compound & space group & case & theory & remark & result \\
\hline
MoTi & Pm$\bar{3}$m, cubic & - & PET-MAD-S 1.6 (machine-learned potential) & - & volume 15.8 Å3/atom \\
SrAgOF & P4/nmm & at 8 GPa & DFT-PBE & without LO-TO splitting & highest optical phonon frequency at Γ 399 cm⁻¹ \\
Bi2InSbTe6 & - & sheet, +0.5% biaxial strain in its plane & optB88-vdW & doubtful & IP 5.28 eV \\
Ga$_2$In$_2$N$_3$Sb & P3m1, trigonal & - & DFT-PBE & - & N(E) within ~0.2 eV of E$_F$ 0.167 states/eV per atom \\
IrCo$_2$PdGe$_2$ & P$\bar{6}$m2, hexagonal & - & DFT-PBEsol & - & N(E) within ~0.2 eV of E$_F$ 1.026 states/eV per atom; spin polarization around the Fermi energy -47.27 %; max. atomic spin moment m$_s$ 1.177 μ_B \\
CdCl$_2$ & R$\bar{3}$m, rhombohedral & -0.75% biaxial strain in the (0001) plane & r2SCAN+D3(BJ) & - & strain energy per atom 0.848 meV atom⁻¹; average in-plane normal stress (+ tensile, − compressive) -0.538 GPa \\
half-Heusler CoNbSb & F$\bar{4}$3m, cubic & - & DFT-PBEsol & - & avg. Fermi velocity v$_F$ 2.082 10⁵ m/s \\
ZrSnGe4Si2O16 & Cm & -2.4% uniaxial strain along [001] & HSE06@PBE & - & theoretical E$_{gap}$ 4.14 eV \\